Simulation summary

r²SCAN gives Sc5As3P (space group P4/nmm) an atomic volume of 20 Å^3/atom.
HSEsol predicts that RbTaSe3 (space group P6_3mc) has an atomic volume of 29 Å^3/atom.
r²SCAN gives ScV2B6 (space group P6/mmm) an atomic volume of 8 Å^3/atom.
r²SCAN predicts that HfCuSn (space group P6_3/mmc) has an atomic volume of 18 Å^3/atom.